formula & symmetry & method & average volume per atom [Å3/atom] \\
\hline
Pb2SnTiO6 & Pmm2 & PBE & 13.8 \\